First-principles data

Co4V4SiGe3 (space group No. 215) by B3PW91 (remark: doubtful: it includes the strain energy of another functional's geometry) -> mixing energy relative to VCoGe and VCoSi in the F-43m structure 0.899 meV atom⁻¹